LDA predicts that In1 Si1 Sr1 Zn2 in I4mm has a mean density of states in a window of roughly ±0.2 eV centred on EF of 0.233 states/eV per atom. SCAN predicts that Pt2 S1 Se5 Ta1 in P3m1 (+1.6% biaxial strain in the (0001) plane) has a mean density of states in a window of roughly ±0.2 eV centred on EF of 0.263 states/eV per atom.